According to TPSS, the (010) surface of Ca2PF [Pmmn] (10.6 Å film) has a CBM depth below vacuum of 1.93 eV.
At the EV93 level, a sheet of o-silicon diphosphide [#62] (3L) shows a CBM depth below vacuum of 3.81 eV.
At the mBEEF level, Sr2In2O5(100) [#12] (19.2 Å thick film) shows a CBM depth below vacuum of 2.31 eV.
According to SOGGA, Ag3PTe4(100) [#31] (8.6 Å thick film) has a CBM depth below vacuum of 3.52 eV.
According to DFT-PBEsol, the (001) surface plane of TlI3 (thallium triiodide) [#62] (9.6 Å thick film) has a CBM depth below vacuum of 4.41 eV.
At the r²SCAN+rVV10 level, SrGaAlSe4(101) [#125] (12.0 Å thick film) shows a CBM depth below vacuum of 3.70 eV.
According to MS1, the (110) surface plane of NaGaO2 (sodium gallate) [#122] (3.7 Å thick film) has a CBM depth below vacuum of 2.03 eV.
According to DFT (r2SCAN), Ba2NbN3(001) [#15] (6.6 Å thick film) has a CBM depth below vacuum of 1.36 eV.
According to TM, K2PtCl6-type rubidium hafnium chloride(111) (5.8 Å thick film) has a CBM depth below vacuum of 2.62 eV.
According to hybrid DFT (HSE06), a neutral Sr vacancy in a sheet of SrO4Cl2 (28-atom cell) (remark: doubtful: the run may have ended in a false, metastable or unconverged electronic or spin state) has a CBM depth below vacuum of 3.85 eV.
At the N12-SX level, α-uranium trioxide(10-10) [#164] (16.3 Å thick film) (remark: doubtful: the step to a band edge, which was taken from another method's bands, may not hold here) shows a CBM depth below vacuum of 4.74 eV.
As measured, AlAs (F-43m) has an electron affinity of 3.5 eV (approximate value). At the HSE06@PBE level, wurtzite aluminum arsenide(11-20) [#186] (18.0 Å thick film) shows a CBM depth below vacuum of 3.51 eV.
At the hybrid DFT (HSE06) level, RbLi2F3(100) [#71] (5.8 Å thick film) shows a CBM depth below vacuum of 0.83 eV.
At the DFT-PBEsol level, the (010) surface of CaHOF [Pmn21] (11.1 Å film) shows a CBM depth below vacuum of 1.63 eV.
According to WC, SnTaNbO6(010) [#8] (7.7 Å thick film) has a CBM depth below vacuum of 3.53 eV.
According to hybrid DFT (HSE06), Ba2EuReO6(110) [#225] (8.9 Å thick film) (remark: not the ground state; doubtful) has a CBM depth below vacuum of 3.18 eV.
According to DFT (r2SCAN), CaH2F4(010) [#70] (5.0 Å thick film) has a CBM depth below vacuum of 1.25 eV.
At the vdW-DF-C09 level, RbLi2InCl6(11-20) [#148] (12.7 Å thick film) shows a CBM depth below vacuum of 3.92 eV.
At the DFT (r2SCAN) level, ordered Mg0.4Zn0.6S(100) [#119] (3.9 Å thick film) shows a CBM depth below vacuum of 3.06 eV.
According to SG4, the (100) surface of CdHg2Zn2Se5 [Imm2] (8.3 Å film) has a CBM depth below vacuum of 4.34 eV.
According to hybrid DFT (HSE06), the (010) surface of HfNb2TiO8 [Cmm2] (10.1 Å film) (remark: doubtful) has a CBM depth below vacuum of 3.64 eV.
At the LDA+U level, a sheet of FePb2C6N6 [P-3] (1 layer) (remark: doubtful) shows a CBM depth below vacuum of 1.39 eV.
According to DFT (LDA), a sheet of Sn2TeSe6 has a CBM depth below vacuum of 5.29 eV.
According to HISS+SOC, HfSnGe2O8(100) [#65] (9.7 Å thick film) has a CBM depth below vacuum of 6.23 eV.